Computed values

## a Si dangling bond (backed by three C) near the interface of Al2O3 on 4H-SiC(0001), 0.8 Å into the 4H-SiC from interface 1, the Si face, (0001), of 4H-SiC against Al2O3, total charge +1, reaction: Si-H + H in a bond of the channel → bare Si + H2
r2SCAN results
remark: one path at one site in one model; an end point may not be fully relaxed; the same calculation in HSE06 missed its lab check
energy of the initial state relative to the neutral dangling bond alone, H2 in the gas and a hole at the valence edge of 4H-SiC: -0.85 eV

## threefold-coordinated Si with two C and one N neighbours and an unpaired dangling bond, near the nitrided SiO₂/4H-SiC(112̄0) interface, 0.6 Å into the 4H-SiC from interface 2, total charge +1, reaction: Si-H + H in a bond of the channel → bare Si + H2
r2SCAN results
remark: one path at one site in one model; the bonds that change differ from those named; the same calculation in HSE06 missed its lab check
energy of the initial state relative to the neutral dangling bond alone, H2 in the gas and a hole at the valence edge of 4H-SiC: -1.03 eV
energy of the transition state relative to the neutral dangling bond alone, H2 in the gas and a hole at the valence edge of 4H-SiC: -0.10 eV
energy of the final state relative to the neutral dangling bond alone, H2 in the gas and a hole at the valence edge of 4H-SiC: -1.12 eV